HSE06 run on Ca2TiSnO6 [P4/mmm], on the lattice of Pb2TiSnO6 finished: theoretical minimum vertical band gap = 3.842 eV